Simulation summary

According to DFT (PBEsol), the Fe_Pt defect in hexagonal Pt2Sn3 (P63/mmc) (x_Fe = 8.33%) has a lattice constant a of 4.337 Å, a lattice constant c of 12.96 Å, a mean distance from the doped site to its 8 nearest neighbours of 2.687 Å and a change in volume per atom of -1.126 %. According to r2SCAN meta-GGA, Zr3Ru2NiGa3 (P-62m) has a lattice constant a of 7.154 Å, a lattice constant c of 3.333 Å, a density of 8.358 g/cm³, a mean distance to the nearest neighbour of 2.618 Å and a shortest distance between two atoms of 2.475 Å. According to DFT (PBEsol), the Zr_Er defect in cubic ErPt2 (Fd-3m) (1 out of 8) (remark: not the ground state) has a lattice constant a of 7.561 Å, a mean distance from the doped site to its 16 nearest neighbours of 3.147 Å and a change in volume per atom of -0.781 %. At the r2SCAN meta-GGA level, monoclinic InGa4AlSb6 (Cm) shows a lattice constant a of 7.576 Å, a lattice constant b of 13.12 Å and a lattice constant c of 7.216 Å.